Computed values

crystal & case & functional & remark & principal ⁶⁹Ga hyperfine value (smallest in size) [MHz] & principal ⁶⁹Ga hyperfine value (middle in size) [MHz] & principal ⁶⁹Ga hyperfine value (largest in size) [MHz] \\
\hline
GaN & cadmium substitutional on gallium paired with a silicon substitutional on gallium, charge +1, spin 1/2, about C1 symmetry, nucleus: Ga with 4 N at 1.93 to 1.95 Å, 1.95 Å from the atom with the most spin, the lower in isotropic coupling's size of 2 such & HSE & the isotropic part lacks core polarization & -82.5 & -85.5 & -87.0 \\